W12Pt2AgAl in P2/m by PBE => ΔH_f 0.13 eV per atom